Sr2Ge2Si (space group #12) / r2SCAN / plasma frequency 2.23 eV / rms Fermi velocity 4.11 ×10⁵ m/s / resistivity times mean free path 45.5 ×10⁻¹⁶ Ω m² / lowest plasma frequency 1.54 eV / highest plasma frequency 3.02 eV / resistivity times mean free path along best axis 28.8 ×10⁻¹⁶ Ω m²
Ca6PdBi2 (space group P-62m) / r2SCAN+rVV10 / plasma frequency 1.50 eV / rms Fermi velocity 2.39 ×10⁵ m/s / resistivity times mean free path 63.2 ×10⁻¹⁶ Ω m² / lowest plasma frequency 0.90 eV / highest plasma frequency 2.26 eV / resistivity times mean free path along best axis 33.6 ×10⁻¹⁶ Ω m²